Calculated properties

When Hf4PtZn (Cmmm) is calculated with PBEsol, the bulk modulus B0 is 144 GPa.

We ran r2SCAN+SOC on AlBaSr2 (P4mm, no. 99) (at the lattice parameters of Sr2CaAl) and found that its calculated Eg is 0.00 eV.

When LiBeSb (P63mc) is calculated with r2SCANh, the calculated smallest direct gap is 1.854 eV.

We ran PBEsol on CCo3In (Pm-3m, no. 221) and found that its calculated Eg is 0.00 eV.

When SiSn9 (R3m, no. 160) is calculated with r²SCAN, the formation energy from the elements is 0.06 eV per atom.

When MoSi2Ti (C2/m, no. 12) is calculated with PET-MAD-S 1.6 (machine-learned potential), the Hill shear modulus is 56.11 GPa, the Hill-averaged Young's modulus is 150.3 GPa, the ν (Hill average) is 0.340, the polycrystalline longitudinal sound velocity is 6.346 km/s, the speed of sound (shear waves, polycrystal) is 3.127 km/s and the Debye temperature (elastic) is 429.0 K.

When CuInMn2S4 (I-42m, no. 121) is calculated with r²SCAN, the volume is 21.2 Å³/atom.

When HfMnV2 (Immm, no. 71) is calculated with r2SCAN+rVV10, the volume is 14.3 Å³/atom.

We ran LDA on NbSnPt2Se8 (P2/m) and found that its density of states N(E) averaged over approximately EF ± 0.4 eV is 0.330 states/eV per atom.

We ran PBEsol on AgAl2CuS4 (I-4, no. 82) and found that its static k value is 8.6.

We ran mBJ on CdCl2Tl2 (I4/mmm, no. 139) and found that its calculated smallest direct gap is 2.026 eV.

When Ca2Sb2Sr (P-3m1, no. 164) is calculated with LDA, the elastic stiffness coefficient c13 is 27.92 GPa, the elastic stiffness coefficient c33 is 35.26 GPa, the elastic stiffness coefficient c44 is 27.34 GPa, the ν (Hill average) is 0.284, the polycrystalline longitudinal sound velocity is 3.821 km/s and the speed of sound (shear waves, polycrystal) is 2.100 km/s.